[r2SCAN ΔSCF on r2SCAN+rVV10 geometries] pristine Cu(100), P atom (bonded to 3 H, and to Cu of the surface) of intact adsorbed PH3, coverage 0.99 per nm² (remark: not checked against measurements): work-function-corrected P 2p3/2 binding energy shift vs. P with 3 bonded H neighbours in PH3 vapour (Φ of the adsorbate-free surface added) = -1.35 eV, P 2p3/2 binding-energy shift excluding final-state relaxation, with the pre-adsorption surface work function added (reference: P bonded to 3 H in gas-phase PH3) = 1.79 eV, final-state (FS) term of the P 2p3/2 CLS (ref. P bound to 3 H in PH3 gas, adsorbate-free surface WF added) = -3.14 eV